First-principles data

Task: estimate the r2SCAN+SOC result for Tl2ZnGeS4 (I-42m).
Answer: directionally averaged hole effective mass (harmonic mean) 0.766 m_0